First-principles data

Q: What does r2SCAN meta-GGA give for A15 Nb<sub>3</sub>Os?
A: The ΔE<sub>f</sub> is -0.3 eV per atom.

Q: What does r2SCAN meta-GGA give for TbTiTaN4 [Cmc21]?
A: The mean atomic volume is 11 Å³/atom.

Q: What does r2SCAN meta-GGA give for La6VN [P-1] (remark: the magnetic order is undecided)?
A: The site magnetic moment (max.) is 1.65 Bohr magnetons, the saturation magnetisation μ_0M_s is 0.09 T, the magnitude of the spin polarisation of the Fermi-level density of states is 4 % and the ferromagnetic stabilization energy relative to the lowest competing magnetic order is 0.0 meV per magnetic atom.

Task: estimate the r2SCAN+rVV10 result for Cd1 Hg1 O2 [C2/m].
Answer: magnetization M 0.0 μB/atom

Q: What does r2SCAN meta-GGA give for PaNi2Al3 [P6/mmm]?
A: The elastic shear modulus is 97 GPa and the Young's modulus E is 239 GPa.

Task: estimate the r2SCAN meta-GGA result for As1 B4 C4 Fe2 P1 Sr3 [Pcca].
Answer: ΔE<sub>f</sub> -0.5 eV per atom

Task: estimate the r2SCAN+U+rVV10 result for Cl6 Cs1 Mn4 N1 [F-43m].
Answer: ΔE<sub>f</sub> -1.5 eV per atom

Task: estimate the a fit to the RPA's screening (on r2SCAN's bands) result for Hg3 Po1 Te3 Tl2 [P-1].
Answer: range-separation parameter 1.15 Å⁻¹

Q: What does r2SCAN meta-GGA give for NaSbO(O2) [C2/m]?
A: The electronic dielectric permittivity ε<sub>el</sub> (r2SCAN meta-GGA) is 3.52.

Q: What does r2SCAN+U give for F7 Fe1 Ni2 [P4/mmm]?
A: The magnetization M is 0.0 μB/atom.

Q: What does PBEsol+DMFT at 600 K with U = 9.3 eV, J = 0.93 eV and a fixed double counting, paramagnetic give for Ca5Pd3N5 [P4/mmm] (u: 9.3, j: 0.93, double counting: fixed, bands: pbesol, kelvin: 600)?
A: The E<sub>g</sub> (DMFT, paramagnetic) is 0.0 eV, the DMFT mass enhancement is 1.25, the coefficient of the T-linear electronic heat capacity per formula unit in DMFT is 25.7 mJ/(mol K²), the maximum single-axis long-lived local moment of the paramagnetic phase from DMFT is 0.25 Bohr magnetons and the largest instantaneous local magnetic moment along one axis from DMFT is 0.98 Bohr magnetons.

Q: What does r2SCAN meta-GGA give for the Co3 Fe4 Ni1(421) surface [P4/mmm]?
A: The workfunction is 4.2 eV.

Q: What does r2SCAN meta-GGA give for Zn3GeO4 [P212121]?
A: The mean atomic volume is 13 Å³/atom.

Q: What does r2SCAN+U+rVV10 give for Mg4Co8Si16O39(OCN)F9 [P1]?
A: The elastic shear modulus is 19 GPa and the Young's modulus E is 49 GPa.

Task: estimate the r2SCAN meta-GGA result for Al4 B1 C1 [P3m1].
Answer: mean atomic volume 14 Å³/atom

Task: estimate the r2SCAN+rVV10 result for Bi2 O5 Zr1 [P2<sub>1</sub>/c].
Answer: mass density 8.90 g/cm3, energy above the lowest-energy combination of other phases 40 meV per atom and cohesive energy (E<sub>coh</sub>) 5.39 eV per atom

Q: What does r2SCAN meta-GGA give for the Ag2 Br4 Hg1 Zn1(110) surface [I-42m]?
A: The surface energy is 0.0 J/m².

Q: What does a test of r2SCAN+U's magnetic order (no splitting calculated) give for Fe1 Ni6 O7 [R-3] (remark: not an altermagnet)?
A: The average altermagnetic splitting ⟨ΔE⟩ from HSE06 is 0.000 eV.

Q: What does r2SCAN meta-GGA give for the tetragonal barium carbide(110) surface [I4/mmm]?
A: The surface energy is 0.3 J/m².

Task: estimate the r2SCAN+rVV10 result for Bi3 Cs1 In4 [R-3c].
Answer: mass density 6.62 g/cm3, energy above the lowest-energy combination of other phases 47 meV per atom, cohesive energy (E<sub>coh</sub>) 2.55 eV per atom and N(E<sub>F</sub>) 0.01 per eV per atom

Task: estimate the r2SCAN+rVV10 result for the (103) surface of InSn3Sb [Imma].
Answer: surface energy 0.6 J/m²

Q: What does r2SCAN+U give for Cu1 O6 Sr2 Ta1 [I4/m]?
A: The site magnetic moment (max.) is 1.03 Bohr magnetons, the saturation magnetisation μ_0M_s is 0.00 T and the ferromagnetic stabilization energy relative to the lowest competing magnetic order is -85 meV per magnetic atom.

Q: What does r2SCAN+rVV10 give for MoGe [Cmcm] (no spin)?
A: The mass density is 9.05 g/cm3, the cohesive energy (E<sub>coh</sub>) is 5.19 eV per atom and the N(E<sub>F</sub>) is 0.349 per eV per atom.

Q: What does r2SCAN+U give for Cu2 Gd1 O4 [C2/c]?
A: The bulk modulus is 170 GPa.